Computed values

| Formula | System | Theory | Remark | Result |
|---|---|---|---|---|
| the reaction CO* → C* + O* on Si-terminated C54-TiSi2(111) precovered with 13.2 Si per nm² | 1.36 nm² cell | rev-vdW-DF2 | the surface itself rearranges; the search may have missed a lower arrangement of the layer | C-O distance in the transition state (breaking bond) 1.94 Å; magnitude of the transition state's imaginary frequency (rigid slab) 403 cm-1; net Bader charge on the adsorbate in the transition state -3.18 e; zero-point correction to the forward barrier -0.03 eV |
| α-cristobalite SiO₂(101) at a single-silanol coverage of 4.9 groups/nm² | etch step (*O)2Si(OH)2 + HF(g) → (*O)SiF(OH)2 + *OH (HF breaking the Si-O back bond; once the site has reacted with 1 H2O), supercell cross-section 1.63 nm² | HSE06-D3(BJ)//r2SCAN+rVV10 | r2SCAN+rVV10 missed its lab check on barriers | activation barrier (from the adsorbed state) 1.45 eV; transition-state energy (relative to the separated reactants) 0.81 eV; reverse barrier 1.17 eV |
| gaseous BH2 | name: boron dihydride | ωB97M-V//ωB97X-D3(BJ) | not checked against measurements | vertical ionization energy 8.94 eV; vertical electron affinity 0.25 eV |
| InGaZnO₄ quenched into the amorphous state at 3 K ps⁻¹ | O atom (bonded to 2 In and 1 Ga at 1.82 to 2.16 Å) (the lower in coupling of 2 such), non-defective cell, melt-quench realization 2 | r²SCAN | such values missed their lab check; a learned potential made the glass | quadrupole coupling C_Q of ¹⁷O 4.29 MHz; field-gradient asymmetry η 0.18 |
| amorphous Ta₂O₅ with 4.7 OH/nm² | reaction Ru(tmm)(CO)3 → Ru(tmm)(CO)2* + CO (Ru(tmm)(CO)3 = tricarbonyl(trimethylenemethane)ruthenium) at a full inhibitor layer of bis(dimethylamino)dimethylsilane (bound by SiMe2(NMe2)2 + H* → SiC4H12N* + C2H7N; 3.1 per nm²), simulation cell cross-section 1.27 nm² | HSE06-D3(BJ)//r2SCAN+rVV10 | not checked against measurements; from a constrained structure, not a true saddle; one patch of a glass that a learned potential made; the slab has a lower form | transition-state energy (relative to the separated reactants) 4.10 eV; activation barrier (from the adsorbed state) 4.54 eV; shift of the transition-state energy by the inhibitor (inhibited less uninhibited surface, each at its best site) 3.45 eV |
| amorphous phase of In-Ga-Zn-O with 1:2:1 cation stoichiometry | O atom (bonded to 1 In, 1 Ga and 2 Zn; 2.73 Å from the defect) at an O vacancy holding one H (charge -1; as H on metal; the missing O was bonded to 1 In, 2 Ga and 1 Zn; nearest metals Ga at 1.8 Å, In at 2.0 Å, In at 2.2 Å, Zn at 2.5 Å and In at 3.2 Å) | r²SCAN | such values missed their lab check; a learned potential made the glass; the structure isn't a minimum in HSE06; metals trap two of the electrons, and in HSE06 such forms are almost never as stable as charge +1 | quadrupole coupling C_Q of ¹⁷O -2.29 MHz; field-gradient asymmetry η 0.62 |
| an O vacancy near the interface of amorphous Al2O3 on amorphous InGa3Zn2O8 | 2.3 Å into the amorphous InGa3Zn2O8 from interface 2, total charge +1, reaction: H in the O vacancy → the vacancy + H on a nearby anion | r²SCAN | one path at one site in one model; not checked against measurements | forward barrier 1.24 eV |
| gaseous Sr(C5Me5) | name: (pentamethylcyclopentadienyl)strontium | ωB97M-V//ωB97X-D3(BJ) | - | Sr 5s share of the extra electron's orbital in the relaxed anion 88 %; share of the extra electron's orbital in the relaxed anion that lies outside the free atoms' occupied shells 9 %; root-mean-square radius of the extra electron's orbital in the relaxed anion 3.1 Å |